Calculated properties

Q: What does r2SCAN+D3(BJ) give for a two-dimensional (2D) nanosheet of tetragonal Ge2CO2 (#119) (1 ML)?
A: The cleavage energy Ecl is 0.5 J/m².

Q: What does DFT-PBEsol give for Pd4SiGe3 (Pm)?
A: The mean atomic volume is 16 Å3/atom.